Simulation summary

Formula, Space group, System, Functional, Volume [Å³ per atom]
NiPdSi, P4/nmm, -, DFT (r2SCAN), 13
MgNi₂Te₃, P6₃22, biaxially strained by -0.8% in the (0001) plane, DFT (r2SCAN), 21
Cu₇Sn₃, C2/m, -1.5% strain applied along the [001] axis, DFT-PBEsol, 15
Mg5SSeTe3, R3m, -1.2% uniaxial strain along [1-100], DFT-PBEsol, 29
Lu₄CSe₃, Cmmm, -, SevenNet-0 (machine-learned potential), 21
Zn₂LaBiO₆, R3̄, -, MACE-MPA-0+D3(BJ) (machine-learned potential), 14
Pd₃Ni₃Cd₂, Pmmm, -, DFT-PBEsol, 14
Y4Ir3Au, P4/mmm, +1% uniaxial strain along [100], MACE-MPA-0 (machine-learned potential), 21